DFT results

| compound | system | theory | remark | result |
|---|---|---|---|---|
| gas-phase protolysis Ir(MeCp)(chd) + HI → Ir(chd)I + MeCpH | MeCpH: 1-methylcyclopentadiene, chd: 1,3-cyclohexadiene | PW6B95-D3(BJ)//ωB97X-D3(BJ) | the same calculation in ωB97M-V missed its lab check on transition metals' reaction enthalpies | ΔH of reaction at 298 K 76.9 kJ mol⁻¹ |
| gas-phase reaction SiCl3N(C(CH3)(NCH3))(CH3) → SiCl3NHCH3 + CH3NCCH2 | - | ωB97M-V//PBE0-D3(BJ) | not checked against measurements | molar reaction enthalpy at 298 K 154.7 kJ mol⁻¹ |